Computed values

La5Cd2Sn (I4/mcm), constrained to the La5Zn2Sn lattice
functional: SCAN+rVV10
density of states within about 0.4 eV of the Fermi level: 1.117 states/eV per atom

ordered Cd0.25Mg0.75O (R-3m)
functional: hybrid DFT (HSE06)
calculated smallest direct gap: 3.958 eV

W4C3 (R-3m)
functional: r²SCAN+SOC
calculated band gap: 0.00 eV

ZrTl6 (Fm-3m)
functional: PET-MAD-S 1.6 (machine-learned potential)
shear modulus (Hill average): 22.02 GPa
Young's modulus (Hill average): 57.11 GPa
elastic constant C11: 68.11 GPa
elastic constant C12: 36.16 GPa
elastic constant C44: 27.31 GPa
Poisson's ratio (Hill average): 0.297

C6H10Cl4N4Sn (P-1)
functional: HSE06+D3
calculated smallest direct gap: 2.568 eV

Ag2CuS2 (P2_1/c), P = 16 GPa
functional: WC
density of states within about 0.2 eV of the Fermi level: 0.341 states/eV per atom

Y2W (I4/mmm)
functional: DFT (r2SCAN)
formation energy: 0.54 eV per atom

ZnTiCl6 (Fm-3m)
functional: PET-MAD-S 1.6 (machine-learned potential)
longitudinal speed of sound in a polycrystal: 5.408 km/s
transverse speed of sound in a polycrystal: 2.833 km/s
elastic Debye temperature: 313.2 K

OI-HfO2, [001]–[010] shear strain: +3%
functional: GLLB-SC
calculated band gap: 7.42 eV
measured: unstrained HfO2 (phase not stated): band gap = 5.9 eV

Na4Ag2I5Cl (C2/m)
functional: AM05
mean electron effective mass: 0.26 electron masses

Y3CuO (P4/mbm)
functional: MACE-MPA-0 (machine-learned potential)
remark: without LO-TO splitting
highest zone-center phonon frequency: 333 cm⁻¹

D022 NbAl3, [100]–[001] shear strain: +1.5%
functional: WC
density of states within about 0.2 eV of the Fermi level: 0.164 states/eV per atom
mean Fermi velocity: 2.889 10⁵ m/s

FeCo9Pt2 (P3m1)
functional: DFT (PBEsol)
lowest optical phonon at the zone centre (negative if imaginary): 19.54 cm⁻¹

Ta3CdN (Cmcm)
functional: DFT (PBEsol)
formation energy: -0.44 eV per atom

Mg2BeZn2Te5 (I-4m2), -0.8% [110] uniaxial strain
functional: hybrid DFT (HSE06)
remark: doubtful: the cell may not be fully relaxed
calculated smallest direct gap: 2.744 eV
energy relative to the unstrained cell: 0.289 meV/atom
uniaxial stress, positive in tension: -0.392 GPa

NaLiSnTeO6 (R3)
functional: SevenNet-l3i5 (machine-learned potential)
lowest optical phonon at the zone centre (negative if imaginary): 126.9 cm⁻¹

Y3As2Bi (P-3m1), ordered, space group P-3m1, 33% unlike pairs
functional: DFT (r2SCAN)
volume: 26.8 Å³ per atom

ordered Al0.5Ga0.5N (P3m1), +1.2% [0001] uniaxial strain
functional: MACE-MPA-0+D3(BJ) (machine-learned potential)
volume: 11.0 Å³ per atom

CsSbN2 (Fd-3m)
functional: OFR2
volume: 22.2 Å³ per atom

RuO4 (C2/c), +1.5% [100] uniaxial strain
functional: MACE-MPA-0+D3(BJ) (machine-learned potential)
energy relative to the unstrained cell: 0.375 meV/atom
uniaxial stress, positive in tension: 0.494 GPa

CaZn2Si2 (I4/mmm), constrained to the CaAu2Si2 lattice
functional: WC
density of states within about 0.2 eV of the Fermi level: 0.179 states/eV per atom

NiPt2Cu4 (R3m)
functional: SevenNet-0 (machine-learned potential)
volume: 13.1 Å³ per atom

MoMnIrGe (F-43m)
functional: WC
remark: doubtful
density of states within about 0.2 eV of the Fermi level: 0.327 states/eV per atom
mean Fermi velocity: 3.440 10⁵ m/s
spin polarisation near the Fermi level: 45.83 %
largest spin moment on one atom: 2.608 μB

HgZn6Se7 (R3m)
functional: mTASK
hole mass (harmonic mean over directions): 0.464 m_e

C2H8CoN2O4Te2 (P2_1/c), P = 8 GPa
functional: hybrid DFT (HSE06)
calculated band gap: 1.86 eV

V2Pd3Zn (P4/mmm)
functional: DFT (r2SCAN)
density: 9.652 g/cm³
mean distance to the nearest neighbour: 2.686 Å
lattice constant a: 2.722 Å
lattice constant c: 11.30 Å
mean distance from the Pd site to its 12 nearest neighbours: 2.702 Å

Sr2Ni4GeP3 (Amm2)
functional: DFT (r2SCAN)
density: 5.642 g/cm³
mean distance to the nearest neighbour: 2.432 Å
lattice constant a: 5.582 Å
lattice constant b: 5.740 Å
lattice constant c: 10.57 Å
mean distance from the Ni site to its 4 nearest neighbours: 2.264 Å

Sr2RuFeSe6 (C2/m)
functional: DFT (PBEsol)
remark: not the ground state
net magnetic moment: 0.36 μB per atom

CaSnZn2O4 (Pmm2)
functional: MACE-MPA-0 (machine-learned potential)
formation energy: -1.77 eV per atom

C2H12N12O4 (C2/c)
functional: HSE06+D3
calculated band gap: 3.50 eV

L10 NiFe, [100]–[001] shear strain: +1.12%
functional: DFT (PBEsol)
density of states within about 0.2 eV of the Fermi level: 0.645 states/eV per atom
mean Fermi velocity: 4.531 10⁵ m/s
spin polarisation near the Fermi level: -31.05 %
largest spin moment on one atom: 2.533 μB
energy relative to the unstrained cell: 0.618 meV/atom
shear stress: 1.642 GPa
measured: unstrained Fe0.5Ni0.5 (alloy, Fm-3m): ordered moment = 2.6 μB (for Fe, neutron diffraction and magnetometry)

HfV2N (P4/nmm)
functional: PET-OMat-S (machine-learned potential)
formation energy: -0.91 eV per atom